Computed values

DFT (r2SCAN) run on LaBi2O4Br (space group P4/mmm), +1.6% uniaxial deformation along [100] finished: strain energy Es = 1.730 meV atom⁻¹, σ (uniaxial, tension positive) = 1.877 GPa
DFT-PBEsol run on ordered GaP0.6Sb0.4 (space group R3m), in the unit cell of In5P3Sb2 finished: lowest q = 0 optical phonon frequency ν_opt (minus sign if imaginary) = 37.10 1/cm